amorphous SiO2 surface with 4.1 OH nm⁻², etch step (*O)2SiF(OH) + HF(g) → (*O)2SiF2 + H2O(g) (HF replacing OH), one Si at the site coordinated before the step to F at 1.59 Å and O at 1.59, 1.61 and 1.63 Å, 1.45 nm² simulation cell | rev-vdW-DF2//r2SCAN+rVV10 (remark: r2SCAN+rVV10 missed its lab check on barriers; one patch of a glass that a learned potential made; one site of one small amorphous model; the reference surface relaxed to a lower form; the surface is metastable, as it has a lower form) | activation energy from the adsorbed state: 0.86 eV | transition state energy with respect to the separated reactants: 0.40 eV | reverse barrier from an intermediate: 0.93 eV
(2×1) structure of the clean Si0.5Ge0.5(001) surface, reaction AsH3(g) → AsH2* + H* (dissociative adsorption) at the two atoms of one dimer (bare Si and bare Si), 2.46 nm² surface cell | rev-vdW-DF2//r2SCAN+rVV10 (remark: r2SCAN+rVV10 missed its lab check on barriers; one random arrangement of the alloy) | activation energy from the adsorbed state: 0.70 eV | ETS relative to separated reactants: -0.19 eV | ΔE‡_rev: 1.97 eV
Si(111) capped by a monolayer of H, one on each topmost Si, etch step (*Si)SiHF2 → *SiF + SiHF(g) (SiHF leaving), 1.15 nm² surface cell | r2SCAN+rVV10 (remark: this method missed its lab check on barriers; the products lie above the transition state; the saddle covers only part of the step; the saddle may be that of another motion) | activation barrier: 2.53 eV | overall barrier including desorption (largest rise from any state to a later one): 2.95 eV